First-principles data

A (001) slab of AuGa (Pnma, orthorhombic) (12.7 Å film) was studied in GGA-PBE, where its electronic DOS in a window of about ±0.2 eV centered on the Fermi energy equals 0.341 states/eV per atom. A (11-20) surface slab of tantalum nitride (TaN) (about 10 Å thick) was studied in GGA-PBE, where its electronic DOS in a window of about ±0.2 eV centered on the Fermi energy equals 0.432 states/eV per atom. ordered Hf0.5ZrTi0.5N (Amm2, orthorhombic) was studied in optB88-vdW, where its electronic DOS in a window of about ±0.2 eV centered on the Fermi energy equals 0.513 states/eV per atom. Within DFT-LDA, a (010) slab of ordered Zr0.5Ti0.5Si2 (Amm2, orthorhombic) (3.6 Å film) is found to have an electronic DOS in a window of about ±0.2 eV centered on the Fermi energy of 0.958 states/eV per atom.